Compound & Symmetry & System & Method & Remark & Result & measured \\
\hline
tetragonal molybdenum digermanide & - & niobium substituting for germanium, substituted fraction x = 1/18 & r²SCAN & - & lattice constant a 3.325 Å; lattice constant c 8.290 Å; mean distance from the doped site to its 10 nearest neighbours 2.749 Å; change in volume per atom 1.523 % & - \\
potassium cyanide(010) & Cc & 4.4 Å slab & GGA-PBEsol & - & surface energy 0.17 J/m² & - \\
CuAu-type NbIr & - & lutetium substituting for niobium, dopant: Lu, 6.25% & HSE & - & density of states within about 0.4 eV of the Fermi level 0.656 states/eV per atom & - \\
Fe₈CoRhPt₂ & C2/m & - & SevenNet-l3i5 (machine-learned potential) & - & bulk modulus 207 GPa & - \\
ScCoTiSi₂ & C2/m & neutral antisite scandium on the titanium sublattice, 30-atom host supercell & PBEsol+DMFT & - & largest lasting moment of a d shell in the paramagnet 0.164 μB; largest instantaneous moment of a d shell 1.646 μB & - \\
MgSc₂Fe(110) & P4/mmm & 4.4 Å slab & HSEsol & - & calculated band gap 0.00 eV & - \\
YCuBC(100) & P4/nmm & 7.1 Å slab & r2SCAN+rVV10 & doubtful: it includes the strain energy of another functional's geometry & surface energy 2.29 J/m² & - \\
ZrCoZnIn & F4̄3m & neutral indium vacancy defect, 32-atom simulation cell, with respect to the elemental phases & MACE-MPA-0 (machine-learned potential) & - & formation energy 0.48 eV & - \\
TaWGeSi₃ & P4mm & niobium substituting for tungsten, substituted fraction x = 1/4 & HSE & - & substitution energy -0.74 eV & - \\
Ag₄Zn₅(100) & I4/mmm & 8.2 Å slab & r²SCAN & - & mean distance to the nearest neighbour 2.671 Å; distance between the film's outermost nuclei 6.934 Å; shortest distance between two atoms 2.634 Å & - \\
LaYInGa & - & film with its surfaces parallel to the (110) planes, slab thickness of about 8 Å & HSE & - & work function 3.45 eV & - \\
niobium diphosphide(010) & C2/m & 8.1 Å slab & vdW-DF3-opt2 & doubtful & work function 4.76 eV & - \\
Ag₂CuIn₄ & C2/m & - & r²SCAN & - & shortest distance between two atoms 2.643 Å & - \\
BaCaPtAl & R3m & - & GGA-PBEsol & - & elastic constant C33 22.55 GPa; elastic constant C44 4.97 GPa; Poisson's ratio (Hill average) 0.386 & - \\
Pb2Cd2S3Te & P1 & neutral S vacancy (site 2 of 3), 32-atom cell, from the pure elements & HSE & doubtful: it includes the strain energy of another functional's geometry & formation energy 2.12 eV & - \\
Cd₄Zn₄SSe₇ & P3m1 & neutral selenium vacancy defect (site 7 of 7), 48-atom simulation cell, with respect to the elemental phases & GGA-PBEsol & - & formation energy 3.42 eV & - \\
MgAl2O4 spinel & Fd-3m & Y substituting for Mg, 1 in 8 & revM11 & - & calculated widest gap near the Fermi level 9.240 eV; calculated gap between filled and empty levels 0.000 eV & - \\
K2SnZrSe4 & P2/m & In substituting for Zr, 1 in 4 & HSE & doubtful & substitution energy 3.08 eV & - \\
SnGe2 & Pmm2 & neutral F interstitial, 24-atom cell, Sn-rich & GGA-PBEsol & - & formation energy -2.28 eV & - \\
La₈Te₃S₉ & C2 & - & HSE & - & mean distance from Te to its 4 nearest neighbours 3.228 Å; mean distance from S to its 4 nearest neighbours 2.908 Å & - \\
Sn₄S₅(001) & I4/m & 11.1 Å slab & HSE & - & density of states within about 0.2 eV of the Fermi level 0.367 states/eV per atom & - \\
β-zinc diphosphide & P2₁/c & cadmium substituting for zinc (site 1 of 2), substituted fraction x = 1/8 & HSE12 & - & calculated widest gap near the Fermi level 1.603 eV; calculated gap between filled and empty levels 1.603 eV & undoped ZnP2 (black modification (type 2), P21/c): band gap 1.6 eV (single crystal, 2 K, from D exciton series, E perpendicular to c) \\
Ta₃NbO₁₀ & P1 & neutral tantalum vacancy defect (site 1 of 3), 28-atom simulation cell, with respect to the elemental phases & DFT-LDA & doubtful: it includes the strain energy of another functional's geometry & formation energy 14.13 eV & - \\
CeIrGe₃(100) & I4mm & 4.4 Å slab & r²SCAN & - & work function 4.52 eV & - \\
InAl₃As₃Sb(112̄0) & R3m & 6.3 Å slab & HSE & - & surface energy 0.68 J/m² & - \\
SrScCuSeTe₂(110) & Cmcm & 11.9 Å slab & HSE & - & ionization energy 5.13 eV & - \\
Mg₅InY₈Ga₂ & Cmmm & near configuration & GGA-PBEsol & - & density of states within about 0.4 eV of the Fermi level 0.840 states/eV per atom; interaction energy of the pair (negative for attraction) 0.121 eV & - \\
In₇As₅Sb₂ & I4̄m2 & lead substituting for indium (site 4 of 4), substituted fraction x = 1/14 & rev-vdW-DF2 & doubtful: it includes the strain energy of another functional's geometry & substitution energy 0.93 eV & - \\
Zr₁₀AlSnSb₄ & I422 & cadmium substituting for antimony, dopant: Cd, 12.5% & HSE & - & density of states within about 0.4 eV of the Fermi level 0.528 states/eV per atom & - \\
La₂TaNbO₈ & Cm & - & HSE & - & density 6.899 g/cm³; mean distance to the nearest neighbour 2.014 Å; lattice constant a 14.74 Å; lattice constant b 3.932 Å; lattice constant c 5.646 Å; β of the conventional cell 90.20 ° & - \\
Hf₃Zr₂S₆Te₄ & P1 & neutral antisite tellurium on the sulfur sublattice (site 6 of 6), 30-atom host supercell & r²SCAN & - & density of states within about 0.4 eV of the Fermi level 0.189 states/eV per atom & - \\
Co3Si & Cmcm & (001) surface, 10.9 Å film & HSE & doubtful: the cells may be in different spin or electronic states, so their differences needn't come from the stated change & density of states within about 0.2 eV of the Fermi level 0.197 states/eV per atom; spin polarisation near the Fermi level 51.68 %; largest spin moment on one atom 1.834 μB & - \\